| formula | space group | system | theory | remark | result |
|---|---|---|---|---|---|
| GeHfO4 (10-10) surface | #186 | thickness t = 5.2 Å | revPBE | - | valence band maximum below the vacuum level 5.4 eV |
| cobalt copper sulfide (Co2CuS4) | #227 | - | SevenNet-0 (machine-learned potential) | - | E_f -0.4 eV/atom |
| tetragonal tungsten silicide | - | - | rev-vdW-DF2 | - | DOS near EF (about ±0.2 eV) 0.095 states/eV per atom |
| intermetallic Fe3Ni2 (110) surface | #12 | thickness t = 7.5 Å | PBE | - | DOS near EF (about ±0.2 eV) 1.081 states/eV per atom; degree of spin polarisation around EF -67.67 %; maximum local spin moment 2.983 μB |
| delafossite PdCoO2 (11-20) surface | - | thickness t = 5.6 Å | PET-MAD-S 1.6 (machine-learned potential) | - | E_surf 2.0 J/m2 |
| cubic CsO4Cl (001) surface | - | thickness t = 12.1 Å | revTPSS | - | conduction band minimum below the vacuum level 1.1 eV |
| gallium aluminum antimonide (Ga4AlSb5) | #44 | - | r²SCAN | - | unit-cell parameter a 4.350 Å; lattice parameter b 21.73 Å; lattice parameter c 6.136 Å; density ρ 5.237 g/cc; mean nearest-neighbour (NN) spacing 2.658 Å; mean nearest-neighbour (NN) distance of antimony for a coordination number of 4 2.661 Å |
| W2MoTeO12 | #1 | - | PBEsol | doubtful | lattice parameter c 7.449 Å |